Calculated properties

formula  symmetry  case  theory  remark  result
ordered CdAl1.5Ga0.5Te4  C2, no. 5  -  DFT (PBEsol)  -  directional harmonic mean hole mass ⟨1/m_h*⟩⁻¹ 0.268 mₑ
WSSe  P-6m2, no. 187  -  rev-vdW-DF2  -  directional harmonic mean hole mass ⟨1/m_h*⟩⁻¹ 0.770 mₑ
LaInS2  R-3m  at 1.5 GPa  TM  -  directional harmonic mean hole mass ⟨1/m_h*⟩⁻¹ 0.361 mₑ
LiZnFeO3  C2, no. 5  -  DFT (PBEsol)  doubtful: it relaxed to a cell whose proportions differ from the given one's by over 8%  directional harmonic mean hole mass ⟨1/m_h*⟩⁻¹ 1.282 mₑ; maximum atom-resolved spin moment 3.813 μB
Ba2GaTaO6  Fm-3m, no. 225  -  r2SCAN meta-GGA  doubtful  directional harmonic mean hole mass ⟨1/m_h*⟩⁻¹ 1.298 mₑ
K3TeF  Pm-3m  -  PBEsol+D3(BJ)  -  directional harmonic mean hole mass ⟨1/m_h*⟩⁻¹ 0.616 mₑ; polycrystalline shear modulus in the Voigt-Reuss-Hill approximation 18.20 GPa; Young's modulus (Voigt–Reuss–Hill average) 44.56 GPa; elastic stiffness constant C11 56.66 GPa; elastic stiffness constant C12 12.11 GPa
SrO  Pm-3m  at 20 GPa  PBEsol+D3  doubtful  directional harmonic mean hole mass ⟨1/m_h*⟩⁻¹ 0.693 mₑ
CdAl4Sb4Se  R3m  +2.4% uniaxial strain along [11-20], other dimensions held  DFT (PBEsol)  -  directional harmonic mean hole mass ⟨1/m_h*⟩⁻¹ 0.175 mₑ; elastic strain energy 4.550 meV atom⁻¹; uniaxial stress (+ tensile, − compressive) 2.104 GPa
Tl4AsP3S8Se8  C2, no. 5  keeping the In4AsP3S8Se8 lattice  DFT (PBEsol)  -  directional harmonic mean hole mass ⟨1/m_h*⟩⁻¹ 0.518 mₑ
ScIn2GaN4  Cmmm  -  DFT (PBEsol)  doubtful  directional harmonic mean hole mass ⟨1/m_h*⟩⁻¹ 0.458 mₑ
MgHgGe2P4  I-4  +2.4% uniaxial strain along [001], other dimensions held  WC  -  directional harmonic mean hole mass ⟨1/m_h*⟩⁻¹ 0.280 mₑ
C6H10Cl4N4Pt  P-1, no. 2  pressure: 1.5 GPa  HISS  doubtful  directional harmonic mean hole mass ⟨1/m_h*⟩⁻¹ 3.498 mₑ
Sr2HfPtO6  Fm-3m, no. 225  -  mBJ  doubtful  directional harmonic mean hole mass ⟨1/m_h*⟩⁻¹ 1.954 mₑ
C3H9ClSn  P21/m  -  rVV10  doubtful  directional harmonic mean hole mass ⟨1/m_h*⟩⁻¹ 2.870 mₑ
ordered Hg0.2Mg0.8Se0.4Te0.6  R3m, no. 160  -1.6% uniaxial deformation along [11-20]  DFT (PBEsol)  -  directional harmonic mean hole mass ⟨1/m_h*⟩⁻¹ 0.228 mₑ; elastic strain energy 0.964 meV atom⁻¹; uniaxial stress (+ tensile, − compressive) -0.626 GPa
Sr5Bi2OTe  P4/mmm, no. 123  pressure: 1.5 GPa  r2SCAN meta-GGA  -  directional harmonic mean hole mass ⟨1/m_h*⟩⁻¹ 0.214 mₑ
C10H10Cl2CdN6O2  P-1, no. 2  biaxially strained by +2.4% in the (001) plane, cell otherwise fixed  r²SCAN+D3(BJ)  doubtful  directional harmonic mean hole mass ⟨1/m_h*⟩⁻¹ 2.515 mₑ
Y3ScO6  R3, no. 146  +0.8% uniaxial deformation along [0001]  HSE06 hybrid DFT  doubtful  directional harmonic mean hole mass ⟨1/m_h*⟩⁻¹ 2.445 mₑ
Tl2SnH5F  I4mm, no. 107  -  DFT-LDA  doubtful  directional harmonic mean hole mass ⟨1/m_h*⟩⁻¹ 0.791 mₑ
SiC2N4  Pn-3m, no. 224  -  mBJ  doubtful  directional harmonic mean hole mass ⟨1/m_h*⟩⁻¹ 1.346 mₑ
CsInSe  P4/nmm, no. 129  -  DFT (PBEsol)  doubtful  directional harmonic mean hole mass ⟨1/m_h*⟩⁻¹ 1.075 mₑ
ordered Mg0.8Zn0.2Se0.2Te0.8  R3m, no. 160  -  AM05  -  directional harmonic mean hole mass ⟨1/m_h*⟩⁻¹ 0.385 mₑ
C4H10NO5Re  Pca21, no. 29  -  r²SCAN+D3(BJ)  doubtful  directional harmonic mean hole mass ⟨1/m_h*⟩⁻¹ 8.720 mₑ
RbCaH3  Pm-3m, no. 221  biaxially strained by +2.4% in the (001) plane, cell otherwise fixed  AK13  doubtful  directional harmonic mean hole mass ⟨1/m_h*⟩⁻¹ 2.645 mₑ